Computed values

Compound	Symmetry	Case	Theory	Result
ScNb4C4	I4/m	-	r2SCAN meta-GGA	volume 13 Å³/atom
HgZnSeS	R3m	temperature: 300, mass of: Hg, mass: 112.4	Boltzmann equation in r2SCAN, with Hg's mass set to 112.4	relative coherence contribution to the lattice thermal conductivity at 300 K (BTE, r2SCAN, one element's mass changed) 3.93 %; Γ_4ph/Γ_total of heat-carrying phonons at 300 K (r2SCAN, BTE, mass of one element changed) 34.7 %; mean free path above which phonons carry half of the heat at 300 K (Boltzmann transport equation, r²SCAN, altered mass for one element) 16.6 nm; lattice thermal conductivity along the a axis at 300 K from the Boltzmann transport equation in r2SCAN with the atomic mass of one element changed 2.49 W/m-K; κ_L along b at 300 K (r2SCAN, phonon BTE, modified mass for one element) 2.49 W/m-K; phonon thermal conductivity in the c direction at 300 K from the BTE with r2SCAN force constants and one element assigned a different mass 1.84 W/m-K
Y5Ge3	P63/mcm	(10-11) surface	r2SCAN meta-GGA	E_vac − E_F 3.1 eV
PdZrF6	R-3	-	r2SCAN meta-GGA	bulk modulus K 12 GPa